1. the reaction cyclo[CCHCH(O)CHCH]* → cyclo[CCHCHCHCH]* + O* on Pt(111): harmonic transition-state theory on RPBE//rev-vdW-DF2 log10 of the forward rate constant in s⁻¹ (200 °C) 3.9, log10 of the forward rate constant in s⁻¹ (300 °C) 5.6, log10 of the forward rate constant in s⁻¹ (400 °C) 6.9, log10 of the backward rate constant in s⁻¹ (300 °C, per site at unit coverages) 5.4
2. wurtzite BeO, point defect F_O, total magnetic moment 0 μB for q = -1 and 1 μB for q = -2: DFT-r2SCAN (remark: one charge is never the lowest (negative U); one charge would lose its carrier to a band; such barriers missed their lab check, and real ones can be far lower) classical capture barrier from the configuration-coordinate curves (electron capture at charge -1) 0.48 eV
3. pre-reaction complex of the gas-phase ligand exchange Rh(CH₂CHCH₂)(CO)₂ + Ga(CH₃)₃ → Rh(CH₃)(CO)₂ + Ga(CH₂CHCH₂)(CH₃)₂, singlet state: PBE0-D3(BJ)//ωB97X-D3(BJ) (remark: not checked against measurements) enthalpy at 298 K relative to the separated reactants -43.6 kJ/mol
4. ZnS in F4̄3m, cubic, (111)[112̄] shear loading, all other σij = 0: DFT-r2SCAN (remark: this method missed its lab check; another distortion may set in much earlier) ideal shear strength (first peak of the true stress) 6.09 GPa, ratio of the ideal strength to the shear modulus 0.226
5. amorphous HfO₂ surface with F at an areal density of 6.7 atoms/nm², C atom (bonded to 2 C and O) of intact adsorbed hexafluoroacetylacetone (enol), adsorbate coverage of 0.84 per nm²: r2SCAN ΔSCF on r2SCAN+rVV10 geometries (remark: not checked against measurements; one small patch, and a learned potential made the glass; the surface is metastable, as it has a lower form; a bond of the surface opens) core-level C 1s binding-energy shift (relative to C bonded to O and 2 C in gaseous Hhfac, 1.23, 1.43 and 1.54 Å from its heavy neighbours) -1.71 eV, initial-state part of the C 1s shift (relative to C bonded to O and 2 C in gaseous Hhfac, 1.23, 1.43 and 1.54 Å from its heavy neighbours) -0.21 eV, final-state (screening) part of the C 1s shift (relative to C bonded to O and 2 C in gaseous Hhfac, 1.23, 1.43 and 1.54 Å from its heavy neighbours) -1.50 eV
6. Si in place of Hf at the 180° domain wall on (010) in polar orthorhombic (Pca21) HfO2, with the tetragonal pattern kept and the polar layers in register, at -2% biaxial strain across the polar axis, charge 0, defect at (0, 0, 0) of the non-polar parent's cell, one defect per 52 Å² of wall: r2SCAN+rVV10 shortest bond of Si (at its best place at the wall) 1.67 Å, Bader charge of Si (at its best place at the wall) 3.30 e, shortest bond of Si (in its preferred domain) 1.69 Å, Bader charge of Si (in its preferred domain) 3.29 e
7. beta-Si3N4 in P63/m, Si on N's site next to interstitial H, on the N site with 3 Si neighbours at a mean 1.74 Å, net spin 1 μB at charge +1 and 0 μB at charge 0: DFT-r2SCAN (remark: one charge is never the lowest (negative U); such barriers missed their lab check, and real ones can be far lower) Marcus capture barrier (electron capture at charge +1) 1.87 eV, classical capture barrier from the configuration-coordinate curves (hole capture at charge 0) 0.02 eV, Marcus capture barrier (hole capture at charge 0) 0.03 eV
8. Ag(111) + 4.6 O/nm² (adsorbed on the bare surface), 0.86 nm^2 surface supercell: r2SCAN+rVV10 (remark: a rebuilt layer, which a real surface needn't reach; from a provisional projection) mean O-Ag ICOHP (added O bonded to 3 Ag) -2.20 eV, mean O-Ag bond order ICOBI (added O bonded to 3 Ag) 0.35
9. Cl_O in amorphous In-Ga oxide (In:Ga = 2:1), O site, originally CN = 4 with r(O–In) = 2.08, 2.14, 2.15, 2.40 Å: DD-PBE0 (remark: a learned potential made the glass; not checked against measurements; one site in one model) Fermi level, counted upwards from the conduction band minimum, at which the ion takes two electrons and parts into a neutral O vacancy and a distant ion (charge +1) 0.17 eV
10. clean AlN(101̄0), ordered monolayer of the phosphonic acid C12H27O3P (R-PO(OH)2 → RPO3H* + H*, R = dodecyl, H* on a surface anion), areal density 2.59 nm⁻², 2-molecule supercell: rev-vdW-DF2 (remark: not checked against measurements; protons moved, so the layer isn't quite the equation's product) reaction energy per molecule (from the uncoated surface and the gas, negative if favourable) -7.29 eV, reaction energy per area (from the uncoated surface and the gas, negative if favourable) -18.9 eV/nm²
11. Al₃V in I4/mmm, tetragonal, Nᵢ–v_V pair, tetragonal D0_22-ordered, space group I4/mmm (No. 139): DFT-r2SCAN (remark: not checked against measurements) formation energy relative to that of N's most stable site (extreme Al-rich limit, where a native defect costs no energy) 0.00 eV, formation energy relative to that of N's most stable site (extreme V-rich limit, where a native defect costs no energy) 1.59 eV, formation energy relative to that of N's most stable site (chemical potentials midway between their two extremes) 0.39 eV
12. amorphous In-Ga-Zn-O (In:Ga:Zn = 3:2:1), O atom (neighbours Ga at 1.78 Å (which has 4 O), In at 2.12 Å (5 O), In at 2.12 Å (6 O); 2.34 Å from the defect) at interstitial H (charge -1; as H on metal; nearest metals Ga at 1.6 Å, In at 2.3 Å, Zn at 2.7 Å, In at 2.8 Å and In at 3.3 Å): DFT-r2SCAN (remark: such values missed their lab check; a learned potential made the glass; usually not the lowest form at this charge) quadrupole coupling C_Q of ¹⁷O 5.40 MHz, field-gradient asymmetry η 0.46
13. NbB2 in P6/mmm, Ni migration by the interstitial mechanism: DFT-r2SCAN magnetic moment of Ni (in the lowest state) 0 μB, relaxation volume (in the lowest state) 16.4 Å³, shortest Ni-B distance (in the lowest state) 1.93 Å
14. gaseous ScCl3(py), name: trichloro(pyridine)scandium: ωB97X-D3(BJ) Sc-Cl distance (center to ligand) 2.307 Å, Sc-N distance 2.225 Å, smallest Cl-Sc-Cl angle 114 degrees, largest Cl-Sc-Cl angle 118 degrees, Cl-Sc-N angle 100 degrees
15. perfect crystal of fcc Cu, uniaxially strained normal to (221̄) at 0 K, clamped laterally, no shear deformation, smallest cell, slip suppressed by construction: DFT-r2SCAN mean lateral stress (at the highest normal stress, tension positive) 12.2 GPa
16. A-type La₂O₃, Si_La–V_La pair, charge -1, spin 1/2, about C1 symmetry, nucleus: La with 7 O at 2.35 to 2.99 Å, 4.15 Å from the atom with the most spin: r2SCAN on HSE06 geometries (remark: this charge is never the stable one) net spin on the atom (in its Voronoi cell) 0.001 electrons
17. ordered Hf₀.₅Zr₀.₅O₂ in P2₁, monoclinic, point defect Kᵢ, alloy with ordered site occupancies: DFT-r2SCAN (remark: this charge state isn't settled) Bader charge of the K atom (defect charge -1) 0.70 e, Bader charge of the K atom (defect charge -4) 0.67 e, Bader charge of the K atom (defect charge -5) 0.67 e
18. HBr adsorbed on α-cristobalite SiO2(101) with 4.9 OCH3 per nm², coverage 0.61 per nm², intact: ωB97M-V//r2SCAN+rVV10 (remark: not checked against measurements; distant slab atoms move, so it may depend on the cell's size; at best metastable, as a reacted form is lower in r2SCAN+rVV10) adsorption energy (negative if bound) -0.29 eV
19. wurtzite GaN in P6₃mc, hexagonal, Fe_Ga–Li_Ga pair, -2 charge state, S = 5/2, symmetry close to Cs: DD-PBE0 on HSE06 geometries net spin on all the Fe atoms 4.04 electrons, net spin on all the Ga atoms 0.12 electrons, net spin on all the Li atoms 0.01 electrons, net spin on all the N atoms 0.83 electrons
20. Ge monovacancy in the vicinity of the Si₀.₇₅Ge₀.₂₅(110)/SiO₂ interface with Si₀.₇₅Ge₀.₂₅ epitaxially strained to Si, in the Si₀.₇₅Ge₀.₂₅, 2.9 Å away from interface 1, site bonded to 1 germanium and 3 silicon atoms: HISS (remark: one site in one model; one charge is only metastable; the defect moves or rebonds away from this site; not converged with the cell's size; the same calculation in HSE06 missed its lab check) transition level above valence band of Si0.75Ge0.25 (+2/0) -0.03 eV, transition level above valence band of Si0.75Ge0.25 (-2/-3) 1.62 eV
21. monoclinic ZrO2 in P21/c, Ti on Zr's site next to a vacancy of O, charge -1, spin 1/2, on the O site with 3 Zr at a mean 2.09 Å, about C1 symmetry, nucleus: Ti with 6 O at 2.04 to 2.40 Å, part of the defect and with the most spin: r2SCAN on HSE06 geometries (remark: transition-metal guests' couplings missed their lab check; the orbital term is left out, and may be large; in a test radical the isotropic part was over 25% off the all-electron value) axial ⁴⁷Ti hyperfine coupling b (A∥ = a + 2b) 12.0 MHz
22. a-InGaO (In:Ga = 1:5), Ga atom (bonded to 5 O; to 4 O without the defect; 2.48 Å from the defect) at interstitial H (charge -1; as a hydroxyl; nearest metals Ga at 2.4 Å, Ga at 2.5 Å, In at 2.6 Å, Ga at 3.0 Å and Ga at 3.1 Å): DFT-r2SCAN (remark: such values missed their lab check; a learned potential made the glass; metals trap two of the electrons, and in HSE06 such forms are almost never as stable as charge +1) quadrupole coupling C_Q of ⁷¹Ga -16.0 MHz, field-gradient asymmetry η 0.28
23. NbSi₂ in P6₂22, hexagonal, vacancy-mediated migration of aluminum, Si sublattice, paired with V_Si, rich limits at the elemental references or the onset of spontaneous vacancy formation, other compounds not considered: RPBE on r2SCAN geometries (remark: the same calculation in r2SCAN missed its lab check; diffusion in real samples may be far faster) activation energy of diffusion with equilibrium vacancies (Nb-rich) 2.26 eV, activation energy of diffusion with equilibrium vacancies (Si-rich) 3.05 eV
24. surface step Si(CH₃)₃(N(C(CH₃)(NCH₃))(CH₃))* → Si(CH₃)₃* + Me-amd* on Co(0001), Me-amd: N,N'-dimethylacetamidinate: RPBE//rev-vdW-DF2 (remark: not checked against measurements) reaction energy (each species adsorbed separately) -0.95 eV